Calculated properties

Zn₂SnO₄ (P₄₁₂₂) doped with W on 3.12% of the Zn sites (7.7×10²⁰ cm⁻³), neutral dopant in a periodic supercell, site coordinated by 6 O, undoped r2SCAN lattice parameters, site symmetry 2, without SOC
functional: TASK on r2SCAN geometries
remark: not checked against measurements
band velocity relative to the undoped band's (corrected for the array's band folding, at the Fermi surface): 0.99
spectral weight kept by the unfolded band (at the Fermi surface): 99 %
share of the band on W (at the Fermi surface): 1.0 %
share of the band on the replaced atom before doping (at the Fermi surface): 0.5 %

an O vacancy with added N near the interface of orthorhombic Hf0.5Zr0.5O2(100) on amorphous Al2O3, 0.0 Å into the amorphous Al2O3 from interface 1
functional: HSE06
remark: one site in one model; this method missed its lab check
isotropic N-14 hyperfine coupling of the atom with the most spin (charge state 0): 23.9 MHz

Ge on Hf's site near the interface of monoclinic HfO2(001) on amorphous SiO2, distance from interface 2 into m-HfO₂: 0.5 Å, site bonded to 7 oxygen atoms
functional: r²SCAN
remark: one site in one model; a metastable level in HSE06; the same calculation in HSE06 missed its lab check
transition level above valence band of monoclinic HfO2 (0/-1): 3.67 eV
transition level above valence band of monoclinic HfO2 (-1/-2): 3.03 eV

bare Ir(111), band of the Mo-Cl stretch of Cl bonded to Mo (one mode per cell) at the reacting site after the step MoO2Cl2 → MoOCl2* + O*, 1.0 nm² cell
functional: rev-vdW-DF2
remark: the product may have lower forms
mean length of the stretching bonds: 2.263 Å

α-cristobalite SiO₂(101) surface with a single-silanol density of 4.9 nm⁻², reaction O-H* + BCl3 → O-BCl2* + HCl (first ligand exchange), in-plane supercell area 1.63 nm²
functional: transition-state theory on rev-vdW-DF2//r2SCAN+rVV10
remark: r2SCAN+rVV10 missed its lab check on barriers; a lower path may exist; other bonds change too
log10 of the rate constant of crossing the barrier in s⁻¹ (from the adsorbed state, 300 °C): 9.3
log10 of the rate constant of crossing the barrier in s⁻¹ (from the adsorbed state, 400 °C): 9.7

cubic BN (F-43m) with O at 1.56% of the N positions and a dopant density of 1.3 × 10²¹ /cm³, periodically doped with neutral impurities, r2SCAN cell parameters from before doping, excluding SOC
functional: TASK on r2SCAN geometries
remark: the same calculation in HSE06 missed its lab check
theoretical change in the band gap on doping (between the host-like band edges): -0.052 eV

surface reaction SiH₃Cl* → SiH₃* + Cl* over NiSi(111) (Ni/Si termination) at an acac coverage of 1.9 per nm², 1.54 nm² cell, acac: acetylacetonate
functional: rev-vdW-DF2
remark: not checked against measurements
reaction energy (each species adsorbed separately): -1.09 eV

reconstructed fluorinated rutile TiO₂(110) bearing terminal and bridging F, with 2.6 O/nm² each substituted by 2 F, 1.15 nm² slab cell
functional: r2SCAN+rVV10
remark: a rebuilt layer, which a real surface needn't reach; from a provisional projection; sensitive to the slab's thickness
mean F-Ti ICOHP (added F bonded to 2 Ti, with at least one of those over 0.6 Å above it): -3.20 eV
mean F-Ti bond order ICOBI (added F bonded to 2 Ti, with at least one of those over 0.6 Å above it): 0.38

a-Al₂O₃ on a-In₃GaZn₂O₈, In atom (bonded to 5 O at 2.06 to 2.31 Å and 1 F at 2.27 Å; bonded to the added F; 6.6 Å into the amorphous In3GaZn2O8 from the other interface) at an O vacancy with added 2 F (charge 0; 6.6 Å into the amorphous In3GaZn2O8 from the interface) in a stack
functional: HSE06
remark: one small model of the interface; includes a wider rearrangement of the stack
intrinsic-atomic-orbital (IAO) charge of In (ground state): 1.19 e

Ge(100)-(2×1) slab with one OH at the same end of every dimer in a row and one H at the opposite end, O atom (in O2; bonded to O, and to Ge of the surface; one of 2 alike) of reacted O2 (inserted into a surface Ge-Ge bond), adsorbed at an areal density of 0.78/nm²
functional: r2SCAN ΔSCF on r2SCAN+rVV10 geometries
remark: other products may be lower; less sure, as electrons probably drifted into a level that the hole pulls down
core-level O 1s binding energy (from the vacuum level of the adsorbate-free surface, calibrated to one measured line): 536.01 eV

m-Hf₀.₅Zr₀.₅O₂ (101) slab in vacuum (P21/c, 8 cation layers), alternating Hf/Zr layers, coverage of 3 H₂O per 41 Å² surface cell on each side
functional: LDA on r2SCAN+rVV10 geometries
remark: not checked against measurements; sensitive to the arrangement of H
magnitude of the difference between its faces' vacuum levels: 0.01 eV

intermediate of the gas-phase ligand exchange Mo(CH2CHCH2)Cp(CO)2 + SiH3N(CH3)2 → Mo(N(CH3)2)Cp(CO)2 + SiH3CH2CHCH2, singlet spin state, has both the bonds the reaction breaks and those it forms, lies off the path
functional: ωB97X-D3(BJ)
Si-C distance (bond that the reaction forms): 1.91 Å
Si-C Mayer bond order (bond that the reaction forms): 0.99

F-terminated Si₀.₅Ge₀.₅(100)-(2×1) with one F per dimer atom, etch step (*Si)GeF3 + *Ge-F → *Si + *Ge + GeF4(g) (GeF4 leaving, with a neighbour's F; once the site has reacted with 2 F2), at the Ge that starts bonded to F at 1.70, F at 1.76, F at 1.76, F at 2.27 and Si at 2.37 Å, whose 2.37 Å bond breaks, 1.22 nm² cell
functional: HSE06-D3(BJ)//r2SCAN+rVV10 with a ωB97M-V cluster correction
remark: r2SCAN+rVV10 missed its lab check on barriers; a higher saddle may lie on the way; may include the relief of strain in an etched pit; one random arrangement of the alloy; the saddle covers only a later part of the step; the saddle covers only part of the step
reverse barrier (from the adsorbed products): 0.55 eV

cyclo[CH₂CH₂CH₂CH₂CH₂CH₂] adsorbed on Mo/Si-terminated tetragonal MoSi₂(110)
functional: rev-vdW-DF2
zero-point energy change on adsorption: -0.01 eV
net Bader charge on the adsorbate: -0.03 e
work function change on adsorption (one adsorbate per 1.25 nm²): -0.38 eV
highest harmonic wavenumber of the adsorbate: 2978 cm-1

SiHCl₃ on Si-terminated CoSi₂(111) with 3.4 acac nm⁻² preadsorbed, 1.49 nm² cell, acac: acetylacetonate
functional: rev-vdW-DF2
remark: the layer rearranges into a lower form than its reference; the layer has a lower arrangement that the search missed
net Bader charge on the adsorbate: 0.00 e
work function change on adsorption: -0.12 eV
highest harmonic wavenumber of the adsorbate: 2232 cm-1

metathesis reaction SnH₃(CH₃) + SiH₄ → SnH₄ + SiH₃CH₃ in the gas phase
functional: CCSD(T)//ωB97X-D3(BJ)
remark: not checked against measurements
reaction enthalpy at 298 K: -12.4 kJ/mol

diffusion of the pair of substitutional S and a vacancy on Si sites along the coincidence interface of tetragonal WSi2(110) with Si-terminated 3C-SiC(111), coincidence-site match of 4:9 surface cells, θ = 0.2°, SiC strain -1.7%, -2.5%
functional: r²SCAN
remark: this method missed its lab check; an idealized interface
segregation energy from the same defect in bulk WSi2 (negative if bound): -1.57 eV

surface reaction Al(N(CH₃)₂)F₂(ads) → AlF₂(ads) + N(CH₃)₂(ads) on the Al termination of NiAl(100)
functional: optB88-vdW//rev-vdW-DF2
remark: this method puts whole depositions too far uphill
reaction energy (each species adsorbed separately): 0.33 eV

AlTi₂N [P6₃/mmc], migration of the Pd interstitial
functional: PBEsol on r2SCAN geometries
remark: not checked against measurements
migration barrier (within the (001) plane): 0.38 eV
upper bound on the migration barrier (in all three dimensions): 9.25 eV
solution energy at the highest saddle (against bulk Pd): 1.15 eV

gas-phase dissociative ionization e⁻ + AlMe2(CH2Ph) → AlMe(CH2Ph)⁺ (rearranged) + CH3 + 2 e⁻
functional: CCSD(T)//ωB97X-D3(BJ)
remark: not checked against measurements
thermochemical threshold energy at 0 K: 9.33 eV

Cl-doped amorphous Ga-Zn-O (one Cl_O, Ga:Zn = 2:1), at an O site with original Ga–O bond lengths of 1.84, 1.86 and 1.87 Å
functional: r²SCAN
remark: a learned potential made the glass; not checked against measurements; one site in one model
Fermi level, counted upwards from the conduction band minimum, at which the ion takes two electrons and parts into a neutral O vacancy and a distant ion (charge +1): -0.30 eV

a-InGaZnO (In:Ga:Zn = 3:2:1), In atom (bonded to 6 O; to 5 O without the defect; 2.92 Å from the defect) at an O vacancy holding two H (charge +2; as one H on metal and a hydroxyl; the missing O was bonded to 2 In, 1 Ga and 1 Zn; nearest metals Zn at 1.8 Å, Ga at 1.9 Å, In at 2.8 Å, In at 2.8 Å and In at 3.2 Å)
functional: r²SCAN
remark: such values missed their lab check, which had only other elements; a learned potential made the glass
quadrupole coupling C_Q of ¹¹⁵In: 180 MHz
field-gradient asymmetry η: 0.85

polar orthorhombic (Pca21) ZrO2 with Ce on 6.25% of the cation sites, (001) film at +2% biaxial strain, one quasi-random Zr30Ce2O64 cell, uniform polarization reversal through the tetragonal structure
functional: HSE06 on r2SCAN+rVV10 geometries
remark: not checked against measurements; the tetragonal structure is no minimum here, so the path may pass by others
switching barrier: 33.8 meV per formula unit

the reaction Al(dmap)I* → Al(dmap)* + I* on Al/Cu-terminated θ-CuAl2(101), dmap: 1-dimethylamino-2-propoxide
functional: optB88-vdW//rev-vdW-DF2
remark: the same calculation in rev-vdW-DF2 missed its lab check
activation barrier from the adsorbed reactant: 0.32 eV

As-substituted CdTe (F-43m, 6.25% As occupancy on the Te site, 9.0×10²⁰ cm⁻³), regular array of uncharged dopant atoms, r2SCAN+rVV10-optimized cell of the undoped host, spin-orbit effects omitted
functional: HSE06 on r2SCAN geometries
remark: not checked against measurements
band velocity relative to the undoped band's (corrected for the array's band folding, at the Fermi surface): 1.02
spectral weight kept by the unfolded band (at the Fermi surface): 82 %
share of the band on As (at the Fermi surface): 10 %
share of the band on the replaced atom before doping (at the Fermi surface): 5.3 %

a-In-Zn-O (cation ratio In:Zn = 2:1), O atom (bonded to 2 In and 2 Zn; 2.90 Å from the defect) at an O vacancy with one H 2.8 Å away (charge -1; as H on metal; the missing O was bonded to 3 In; the metals nearest to the vacant site are In at 1.4 Å, Zn at 2.0 Å, Zn at 2.4 Å, In at 2.5 Å and Zn at 3.2 Å)
functional: r²SCAN
remark: not checked against measurements; a learned potential made the glass; the structure isn't a minimum in HSE06; it may ionize in a larger cell; metals trap two of the electrons, and in HSE06 such forms are almost never as stable as charge +1; without the cell's charged background, about 0.2 eV higher per unit of positive charge; with the core hole its sign may differ
initial-state O 1s binding-energy shift (relative to its element's mean in the defect-free film): 0.70 eV
initial-state O 1s binding-energy shift (relative to the same atom without the defect): 0.14 eV

an extra Ru atom in amorphous WO3, mean over cells' lowest sites
functional: PBEsol on r2SCAN geometries
remark: not checked against measurements; a learned potential made the glass; charge or spin leaves the guest in some cells; inside a band
transition level above valence band (+1/0): 2.44 eV

one N atom on free-standing graphene with a divacancy rebuilt as three pentagons and three heptagons
functional: rev-vdW-DF2 on r2SCAN+rVV10 geometries
remark: barely checked against measurements
binding energy (at its deepest site, against the free atom, positive if bound): 3.92 eV
energy relative to ½ N2 (at its deepest site): 1.19 eV
energy relative to an adatom on the pristine sheet (at its deepest site): -3.14 eV

reaction Ni(PF3)* → Ni* + PF3* on Ni-terminated δ-Ni2Si(100) (axes b < a < c) precovered with 8.6 SiCl per nm², slab cell with a surface area of 1.05 nm²
functional: harmonic transition-state theory on optB88-vdW//rev-vdW-DF2
remark: the same calculation in rev-vdW-DF2 missed its lab check on clean surfaces' barriers; the layer rearranges into a lower form than its reference; the layer has a lower arrangement that the search missed; the layer rearranges into a higher form than its reference, and a lower one may exist
log10 of the backward rate constant in s⁻¹ (300 °C, per site at unit coverages): 6.5

rutile GeO₂ [P4₂/mnm], substitutional Al on the Ge site neighboring substitutional As on the Ge site, ground-state configuration in each charge state
functional: HSE06
remark: not checked against measurements
lowest principal value of the elastic dipole (positive if it expands the crystal) (charge 0): -4.4 eV
middle principal value of the elastic dipole (positive if it expands the crystal) (charge 0): -3.1 eV
highest principal value of the elastic dipole (positive if it expands the crystal) (charge 0): -1.5 eV

clean GaN(10-10), C atom (bonded to 2 H, C and Al; one of 2 alike) of intact adsorbed AlEt3, adsorbed at an areal density of 1.01/nm²
functional: r2SCAN+rVV10
remark: at best metastable, as a reacted form is lower
bond length C-H: 1.10 Å
bond length C-C: 1.53 Å
bond length C-Al: 1.98 Å
height above the adsorbate-free surface's top heavy atom: 2.9 Å

MgAl2O4 spinel [Fd-3m], Sb on Al's site, in the growth that favours it most, with chemical potentials relative to the elements of -0.42 eV for Sb and -5.13 eV for Al
functional: r2SCAN with HSE06 band edges
remark: an unsure finite-size correction; not checked against measurements
formation energy with Fermi level at valence band top (charge +2): -4.79 eV
formation energy with Fermi level at valence band top (charge -3): 22.78 eV
formation energy with Fermi level at valence band top (charge -4): 29.81 eV
formation energy with Fermi level in mid gap: 2.40 eV